First-principles data

formula & symmetry & method & result \\
\hline
CaCu$_3$Pt$_4$O$_{12}$ & #204 & r²SCAN & net magnetic moment μ 0.0 μB/atom \\
Hf$_4$C$_3$N & #221 & the Boltzmann equation for a metal (r2SCAN, scaled by Ziman's formula, with PBEsol's spin-orbit correction) & ρ$_{ph}$(77 K) from Ziman's formula (r2SCAN, with any SOC correction) 1.38 μΩ-cm \\